According to TASK, H-decorated O vacancy near the interface of amorphous SiO₂ on amorphous InGaZnO₄ (interface model 2) (0.5 Å into the amorphous SiO2 from interface 2) (remark: one site in one model; the passivant doesn't stay bonded at the defect; its depth differs with its charge; the same calculation in HSE06 missed its lab check) has a +3/+1 CTL referenced to the VBM of amorphous InGaZnO₄ of 1.30 eV.